DFT results

PbS8Sn3 [R-3] by DFT-LDA (remark: doubtful: it includes the strain energy of another functional's geometry) -> energy of mixing from PbS2 and SnS2 in the Pa-3 structure -0.985 meV/atom
PbS4Sn [P21/c] by PET-OMat-S (machine-learned potential) (remark: doubtful: the cell and its end members may not have kept one structure) -> energy of mixing from PbS2 and SnS2 in the Pa-3 structure 0.416 meV/atom
Pb3S8Sn [R-3] by r²SCAN (remark: doubtful: the cell and its end members may not have kept one structure) -> energy of mixing from PbS2 and SnS2 in the Pa-3 structure -0.491 meV/atom